Simulation summary

| Crystal | Method | Remark | Gibbs energy of reaction at 500 K and 1 bar [kJ/mol] | Gibbs energy of reaction at 700 K and 1 bar [kJ/mol] |
|---|---|---|---|---|
| gas-phase reaction [GaMe2I]2 → 2 GaMe2I | ωB97M-V//PBE0-D3(BJ) | - | -3 | -41 |
| gas-phase reaction [ZnCl(OAc)]2 → 2 ZnCl(OAc) | ωB97M-V//PBE0-D3(BJ) | not checked against measurements | 21 | -17 |